Compound  Space group  Case  Functional  Remark  Result
4H-Ge  P63/mmc  -  r2SCAN0  -  computed band-gap energy 1.37 eV
ZrCoZn  Cmcm  uniaxially strained by -1.6% along [001]  r2SCAN  without LO-TO splitting  highest Γ-point phonon frequency 262 1/cm
Cu2RhAl3  Cmmm  -  HISS+SOC  -  volume per atom 13.1 Å^3/atom
LaLuAg2Cu2Zn6  Imm2  (010) biaxial strain, ε = -1.6%  SevenNet-l3i5 (machine-learned potential)  -  strain energy E_s 3.509 meV/atom; average in-plane stress (σ_xx + σ_yy)/2 (tensile > 0) -2.037 GPa
In3GaAl2As6  Pmm2  -  mBEEF  doubtful: it includes the strain energy of another functional's geometry  ΔH_f -0.44 eV atom⁻¹
CaYAuAg  F-43m  -  r2SCAN  -  electron-phonon coupling strength λ 0.404; electronic MFP λ_e (T = 300 K) 6.851 nm
ErPtBi  F-43m  on the lattice of ErPtSb  LDA  -  computed band-gap energy 0.00 eV
Rh2Co3Ni  C2/m  uniaxially strained by +1% along [001]  HSE12s  -  near-Fermi-level density of states (DOS, window half-width ≈ 0.2 eV) 0.280 states/eV per atom; spin polarisation in the vicinity of the Fermi level -3.04 %; max. atomic spin moment m_s 2.552 μB; strain energy E_s 0.244 meV/atom; uniaxial stress (+ tensile, − compressive) 0.711 GPa